First-principles data

With r2SCAN+rVV10, we obtain for Bi15Te22 [Cm] a formation energy of -0.19 eV per atom.
With r2SCAN meta-GGA, we obtain for spinel MgY2Se4 a formation energy of -1.99 eV per atom.
With r2SCAN meta-GGA, we obtain for Si3TeO9 [P63/m] a formation energy of -2.33 eV per atom.
With r2SCAN meta-GGA, we obtain for NbZr16Hf3Zn19N40 [Cm] a formation energy of -1.09 eV per atom.